Calculated properties

Q: What does r2SCAN+rVV10 give for a slab model of the tetragonal Hf0.5Zr0.5O2 (112) surface (P42/nmc, free-standing, 8 cation layers) (indexed on a 3.6 × 3.6 × 5.2 Å cell, Hf and Zr in alternate planes, with 3 NH3 taken up on each face per 37 Å² cell) (remark: not checked against measurements; it may have no barrier to the lower form; only metastable)?
A: The mean bond length in cation layer 1 (counted from the surface, mean of both faces) is 2.118 Å, the mean bond length in cation layer 2 (counted from the surface, mean of both faces) is 2.140 Å, the mean bond length in cation layer 3 (counted from the surface, mean of both faces) is 2.153 Å and the mean bond length in cation layer 4 (counted from the surface, mean of both faces) is 2.143 Å.

Task: estimate the r2SCAN+rVV10 result for Pmn21-HfO2 (polar orthorhombic) as a freestanding (110) slab 5 cation layers thick (indexed on a 3.4 × 5.1 × 3.8 Å cell, with 2 × (O replaced by 2 F) on each face per 47 Å² cell) (remark: not checked against measurements).
Answer: mean bond length in cation layer 1 (counted from the surface, mean of both faces) 2.083 Å, mean bond length in cation layer 2 (counted from the surface, mean of both faces) 2.129 Å and mean bond length in cation layer 3 (counted from the surface, mean of both faces) 2.128 Å

Q: What does r2SCAN+rVV10 give for a slab model of the tetragonal ZrO2 (101) surface (P42/nmc, free-standing, 5 cation layers) (indexed on a 3.6 × 3.6 × 5.2 Å cell, with 1 × (O added as a peroxide) on each face per 45 Å² cell) (remark: not checked against measurements)?
A: The mean bond length in cation layer 1 (counted from the surface, mean of both faces) is 2.148 Å, the mean bond length in cation layer 2 (counted from the surface, mean of both faces) is 2.165 Å and the mean bond length in cation layer 3 (counted from the surface, mean of both faces) is 2.165 Å.